* shorted VN/PbZr₀.₅Ti₀.₅O₃/VN ferroelectric capacitor (tetragonal P4mm film, all layers (001)-oriented), 17 cation planes thick, ending in PbO, ordered alloy, rock-salt VN strained to fit the film, abrupt single-domain model, planes counted from the interface that the polarization points away from: r2SCAN+rVV10 (remark: not checked against measurements) N(EF) in cation plane 7 7.6e-05 per eV per cation, N(EF) in cation plane 8 0.00050 per eV per cation, N(EF) in cation plane 9 1.7e-05 per eV per cation, N(EF) in cation plane 10 1.5e-05 per eV per cation, N(EF) in cation plane 11 1.5e-05 per eV per cation, N(EF) in cation plane 12 2.1e-05 per eV per cation